[r²SCAN] N diffusion along the Σ5 (310)[001] symmetric tilt grain boundary in fcc Cu (remark: this method missed its lab check): segregation energy, E_seg, with respect to the most stable bulk site in Cu (negative for attraction) = -0.92 eV
[r²SCAN] Au interface diffusion at the Cu(111) ∥ TaN(0001) CSL interface (WC-type TaN, N termination), matched at 4:3 surface cells, rotated by 30°, TaN strained by -0.6% and -0.6% (remark: this method missed its lab check; an idealized interface): segregation energy, E_seg, with respect to the most stable bulk site in Cu (negative for attraction) = -0.02 eV